{"compound": "NaYbS2", "space_group": "R-3m, #166", "system": "-2% uniaxial strain along [0001]", "method": "LAK", "remark": "4f levels left out", "E_strain [meV/atom]": 1.759, "tension-positive uniaxial stress [GPa]": -1.311}
{"compound": "Pb2HfZrO6", "space_group": "P4mm, #99", "system": "-1.6% biaxial strain in the (110) plane", "method": "SevenNet-l3i5+D3(BJ) (machine-learned potential)", "E_strain [meV/atom]": 6.723, "direction-averaged in-plane stress σip (positive for tension) [GPa]": -4.850}
{"compound": "Pb2F2ClBr", "space_group": "P4mm, #99", "system": "-3% uniaxial strain along [100]", "method": "GGA-PBE", "E_strain [meV/atom]": 2.880, "tension-positive uniaxial stress [GPa]": -1.362}
{"compound": "NiCu4", "space_group": "C2/m", "system": "-0.5% biaxial strain in the (100) plane", "method": "MEAM (force field)", "E_strain [meV/atom]": 0.460, "direction-averaged in-plane stress σip (positive for tension) [GPa]": -1.258}
{"compound": "ordered Ge0.75Si0.25", "space_group": "P3m1, #156", "system": "-1.2% biaxial strain in the (0001) plane", "method": "MACE-MPA-0 (machine-learned potential)", "E_strain [meV/atom]": 3.729, "direction-averaged in-plane stress σip (positive for tension) [GPa]": -2.233}
{"compound": "demicheleite-(Cl) (BiSCl)", "space_group": "Pnma", "system": "+3% biaxial strain in the (001) plane, other dimensions held", "method": "DFT-LDA", "E_strain [meV/atom]": 13.17, "direction-averaged in-plane stress σip (positive for tension) [GPa]": 2.696}
{"compound": "Ba2BiTaO6", "space_group": "R-3, #148", "system": "+1% uniaxial strain along [0001]", "method": "GGA-PBEsol", "E_strain [meV/atom]": 0.560, "tension-positive uniaxial stress [GPa]": 1.263}
{"compound": "rutile GeO2", "space_group": "P42/mnm", "system": "+1% biaxial strain in the (100) plane", "method": "GGA-PBE", "E_strain [meV/atom]": 2.033, "direction-averaged in-plane stress σip (positive for tension) [GPa]": 3.626}
{"compound": "Pd3IrPt2Ge3", "space_group": "Pm, #6", "system": "+3% biaxial strain in the (010) plane", "method": "GGA-PBEsol", "remark": "doubtful", "E_strain [meV/atom]": 9.225}
{"compound": "SnSi4C", "space_group": "Cm, #8", "system": "-2.25% biaxial strain in the (010) plane", "method": "MACE-MPA-0 (machine-learned potential)", "E_strain [meV/atom]": 8.433, "direction-averaged in-plane stress σip (positive for tension) [GPa]": -3.121}
{"compound": "Co5Pd", "space_group": "Amm2", "system": "-1.5% biaxial strain in the (001) plane", "method": "MEAM (force field)", "E_strain [meV/atom]": 6.923, "direction-averaged in-plane stress σip (positive for tension) [GPa]": -6.362}
{"compound": "NaAg4Sb2", "space_group": "R-3m, #166", "system": "-1.5% uniaxial strain along [1-100]", "method": "PET-OMat-S (machine-learned potential)", "E_strain [meV/atom]": 0.640, "tension-positive uniaxial stress [GPa]": -0.593}